otherwise H-terminated Ge(110), reaction Sb(CH3)3(g) → Sb(CH3)2* + CH3* (dissociative adsorption) at two bonded surface atoms (bare Ge and bare Ge), 1.36 nm² slab cell; transition-state theory on HSE06-D3(BJ)//r2SCAN+rVV10 with a ωB97M-V cluster correction (remark: r2SCAN+rVV10 missed its lab check on barriers; a higher saddle may lie on the way); log10 of the rate constant of crossing the barrier in s⁻¹ (from the adsorbed state, 300 °C) -1.7; log10 of the rate constant of crossing the barrier in s⁻¹ (from the adsorbed state, 400 °C) 0.4; log10 of the rate constant of crossing the barrier in s⁻¹ (from the adsorbed state, 500 °C) 2.0
amorphous SiO2 surface with an OH density of 4.1 nm⁻², reaction O-[C2H6ClSi]* + Ru(EtCp)2 → O-Ru(EtCp)* + [C2H6ClSi]EtCp (Ru(EtCp)2 = bis(ethylcyclopentadienyl)ruthenium) at a full inhibitor layer of dichlorodimethylsilane (bound by SiMe2Cl2 + H* → SiC2H6Cl* + HCl; 2.8 per nm²), less one molecule per cell,, lateral cell area: 1.45 nm²; ωB97M-V//r2SCAN+rVV10 (remark: not checked against measurements; from a constrained structure, not a true saddle; one patch of a glass that a learned potential made; the slab has a lower form); transition-state energy (relative to the separated reactants) 2.01 eV; activation barrier (from the adsorbed state) 3.00 eV
amorphous Si3N4 with surface densities of 4.3 NH2 and 4.3 NH per nm², reaction [C5H7O2]* + Hf(OtBu)4 → OtBu* + [C5H7O2]Hf(OtBu)3 (Hf(OtBu)4 = tetrakis(tert-butoxo)hafnium) at a full inhibitor layer of acetylacetone (enol) (bound by Hacac + NH2* → C5H7O2* + NH3; 3.4 per nm²), lateral cell area: 1.16 nm²; ωB97M-V//r2SCAN+rVV10 (remark: not checked against measurements; crowded by its periodic images; from a constrained structure, not a true saddle; its edge-sharing tetrahedra may be unusually reactive; one patch of a glass that a learned potential made; the slab has a lower form); activation barrier (from the adsorbed state) 6.98 eV
solid Os(C7H8)(C6H8) (C7H8 has SMILES Cc1ccccc1, C6H8 has SMILES C1=CCCC=C1), molecular crystal, space group P-1, 2 formula units per primitive cell, hypothetical packing copied from the Ru analogue; rev-vdW-DF2; density 2.370 g/cm³; lowest optical phonon wavenumber at Γ 28 cm-1
aqueous cleavage of the Ge-Cl bond of Ge(OH)3-Cl by HF with H3O⁺, 3 extra explicit H2O, [preassociated etchant] = 1 M, associative mechanism; PBE0-D3(BJ)/SMD//B3LYP-D4 (remark: this method missed its lab check); Gibbs energy barrier at 25 °C (largest rise from the reactants or any minimum reached first) 46.3 kJ/mol; log10 of the Eyring rate per bond in s⁻¹ (25 °C, 1 mol/L of preassociated etchant) 4.7
amorphous MoO3 with 4.1 OH per nm² (a model of molybdenum's native oxide), reaction OH* + BuPO3H2 → O2P(OH)Bu* + H2O (BuPO3H2 = butylphosphonic acid), 1.46 nm² cell; optB88-vdW//r2SCAN+rVV10 (remark: not checked against measurements; one patch of a glass that a learned potential made; the path is probably at a poor site); reaction energy (from the separated reactants to the adsorbed products) -1.52 eV; reaction energy (from the separated reactants to the separated products) -0.41 eV; desorption energy of the gaseous product 1.11 eV
Al1 N1 in P63mc, hexagonal, ordered alloy with Fe on 1 of 8 Al sites, wurtzite, charge-neutral Al7FeN8 supercell, space group P3m1, (10-10)[-12-10] shear, other stress components relaxed; PBEsol; true shear stress (at 1.4% shear strain) 1.53 GPa; true shear stress (at 3.5% shear strain) 3.79 GPa; true shear stress (at 7% shear strain) 7.33 GPa; true shear stress (at 10.5% shear strain) 10.5 GPa; true shear stress (at 14% shear strain) 13.0 GPa; true shear stress (at 17.5% shear strain) 14.7 GPa
gaseous HfCl2(NEt2), name: dichloro(diethylamido)hafnium; B2GP-PLYP-D3(BJ)//ωB97X-D3(BJ) (remark: not checked against measurements); vertical ionization energy 6.83 eV; adiabatic ionization energy (the cation is rearranged) 6.26 eV; vertical electron affinity 0.76 eV; adiabatic electron affinity 0.84 eV; anion vertical detachment energy 1.03 eV